| Crystal | Symmetry | Functional | DOS(E_F) (with SOC) [per eV per atom] |
|---|---|---|---|
| AcPa3O8 | R-3m | r²SCAN | 0.40 |